[revPBE0] Zn3Al2S5Se [R3], (0001) in-plane biaxial strain of +2%: calculated minimum direct band gap = 4.018 eV, median of the optical transition energies = 8.204 eV